LDA on r²SCAN+rVV10 geometries run on substrate-free ZrO2 film 6 cation layers thick, cut parallel to the (101) plane of the tetragonal P42/nmc crystal, indexed on a 3.6 × 3.6 × 5.2 Å cell, 1×2 cell, bare, doped with 2 Al for Zr and 1 O vacancy per 91 Å² cell, dopants in the outermost cation layer (remark: the same calculation in r2SCAN+rVV10 missed its lab check) finished: segregation energy from the film's middle (negative if favorable) = -0.231 eV per Al
r²SCAN on r²SCAN+rVV10 geometries run on a free-standing (111) film of 6 cation layers cut from polar orthorhombic (Pca21) HfO2, polar axis c, with 1 × (OH⁻ added on the positive face and H⁺ added on the negative face), doped with 1 Al for Hf and 1 interstitial H per 45 Å² cell, dopants in the outermost cation layer at the polarization's negative face (remark: the same calculation in r2SCAN+rVV10 missed its lab check; includes a lasting rearrangement of the host) finished: segregation energy from the film's middle (negative if favorable) = -1.220 eV per Al